* Tl<sub>2</sub>S<sub>2</sub>Te (110) surface (Cmc2<sub>1</sub>, orthorhombic), 5.9 Å thin film: DFT-r2SCAN E<sub>vac</sub> − E<sub>CBM</sub> 2.9 eV
* Y5SnSe4 (I4/m), I substituting for Se, 1 in 12: DFT-r2SCAN near-Fermi-level density of states (DOS, window half-width ≈ 0.4 eV) 0.422 states/eV per atom
* Mn<sub>2</sub>Cr<sub>3</sub>GaS<sub>8</sub> (R-3m, rhombohedral), Cu<sub>Mn</sub>, substitution level 1/4: r2SCAN+rVV10 energy of substitution 1.8 eV
* CaPd<sub>2</sub>InGa, (100)-oriented film, thickness ≈ 9 Å, indices referred to the ordered cell, Sn substituted for the outermost Ga: DFT-HSE06 work function Φ 4.0 eV
* Cu<sub>2</sub>P (101) surface (P4/nmm, tetragonal), 12.2 Å thin film: PET-MAD-S 1.6 (machine-learned potential) E<sub>surf</sub> 0.7 J/m²
* WMo<sub>2</sub>Se<sub>3</sub>Te<sub>3</sub>, Te<sub>Se</sub><sup>0</sup> (next to 3 Mo) in a sheet, 27-atom supercell: DFT-PBEsol (remark: doubtful) E<sub>vac</sub> − E<sub>CBM</sub> 3.5 eV
* In<sub>4</sub>AlP<sub>3</sub>As<sub>2</sub> (Cm, monoclinic), Se<sub>As</sub>, substitution level 1/6: DFT-r2SCAN lattice parameter a 7.232 Å, lattice parameter b 21.02 Å, lattice parameter c 4.163 Å, average distance from the impurity site to the 4 nearest atoms 2.694 Å, relative change in volume per atom 1.436 %
* InGaSeTe, I substituting for Se in a sheet, 1 in 9: HISS theoretical largest spacing between adjacent energy levels near the Fermi level 1.405 eV, net spin magnetisation per cell 1 μ_B, maximum atom-resolved spin moment 0.061 μ_B
* Ba<sub>3</sub>PbO<sub>4</sub> (Amm2, orthorhombic): MVS directional harmonic mean hole mass ⟨1/m<sub>h</sub>*⟩⁻¹ 0.479 m0
* H2CuSeO5 (P-1), S substituting for O (site 5 of 5), 1 in 20: SCAN+rVV10 (remark: doubtful: it includes the strain energy of another functional's geometry) energy of substitution 2.3 eV
* Sc<sub>3</sub>InGaN<sub>5</sub> (010) surface (Imm2, orthorhombic), 6.8 Å thin film: DFT-HSE06 E<sub>vac</sub> − E<sub>CBM</sub> 2.5 eV
* TiS<sub>2</sub>I<sub>2</sub> (P-1, triclinic): r2SCAN+D3(BJ) atomic volume 28 Å3/atom
* Cu<sub>6</sub>V<sub>2</sub>S<sub>4</sub>TeSe<sub>3</sub> (Cm, monoclinic): DFT-PBEsol directional harmonic mean hole mass ⟨1/m<sub>h</sub>*⟩⁻¹ 0.521 m0, energy relative to the composition-weighted average of Cu<sub>3</sub>VS<sub>2</sub>Te<sub>2</sub> and Cu<sub>3</sub>VS<sub>2</sub>Se<sub>2</sub> in their Cmm2 forms -0.031 meV atom⁻¹
* Cd3Se2Te (I-4m2), neutral Te-on-Se antisite, 30-atom cell, from the pure elements: r2SCAN+D4 E<sub>form</sub> 0.4 eV
* CoRuP<sub>2</sub> (001) surface (P2<sub>1</sub>/m, monoclinic), 5.8 Å thin film: r2SCAN+rVV10 E<sub>surf</sub> 2.1 J/m²
* KGaH<sub>2</sub> (001) surface (Cmcm, orthorhombic), 9.0 Å thin film: r2SCAN-L theoretical bandgap 0.7 eV